Calculated properties

Task: estimate the r2SCAN result for GaInPSb (P3m1, #156).
Answer: density of states within about 0.2 eV of the Fermi energy 0.127 states/eV per atom

Q: What does GW (G0W0@PBE) give for BiOF (R-3m, #166)?
A: The theoretical energy band gap is 4.07 eV.
Experimentally, BiOF (P4/nmm) has a band gap of 3.4 eV.

Q: What does PBE give for TaSiC2 (P6_3mc, #186) (at 6 gigapascals)?
A: The electronic DOS g(EF) is 0.363 states/eV per atom.

Task: estimate the PBE result for Pb3Hg3Sb2WO14 (P321) (remark: doubtful).
Answer: hole conductivity effective mass (directional harmonic mean) 1.575 m₀

Q: What does revPBE give for Pb6Se5Te (P3m1) (remark: doubtful: it includes the strain energy of another functional's geometry)?
A: The enthalpy of formation is -0.47 eV per atom.

Task: estimate the PBEsol result for CrRuHfN3 (I4mm, #107).
Answer: D_calc 10.40 g/cm^3, avg. NN distance rNN 2.061 Å, unit-cell parameter a 3.051 Å, unit-cell edge length c 12.82 Å and average distance from the Cr site to its first coordination shell 1.908 Å

Task: estimate the PBEsol result for PdCu7In4 (P-3m1) (+1% uniaxial strain along [11-20]).
Answer: unit-cell parameter a 4.334 Å, unit-cell edge length c 10.82 Å, D_calc 9.456 g/cm^3, avg. NN distance rNN 2.613 Å, shortest Cu nearest-neighbour distance 2.585 Å and maximum first-shell Cu–neighbour separation r_max 3.212 Å

Task: estimate the MACE-MPA-0 (machine-learned potential) result for NiCoFe2 (P2/m, #10).
Answer: V/N 11.5 A^3/atom